Computed values

Task: estimate the RPBE on rescaled r²SCAN geometries result for a freestanding [100]-oriented nanowire, 0.78 nm in diameter, of cobalt monosilicide (CoSi) (space group #198) (wire stoichiometry Co10Si10, 20 atoms in the 1D unit cell) (remark: functionals differ widely on its moments; another spin state competes).
Answer: g(EF), electronic density of states per atom at the Fermi level 0.720 states/(eV atom)

Q: What does r2SCAN give for the P21/c monoclinic phase of Hf0.5Zr0.5O2 with B dopants at 6.25% of cation sites and charge-neutralizing O vacancies at 1.56% of sites (no applied stress, one SQS realization with cell contents Hf15Zr15B2O63) (remark: not checked against measurements)?
A: The relative energy with respect to the ferroelectric Pca2_1 phase is -57.2 meV per formula unit.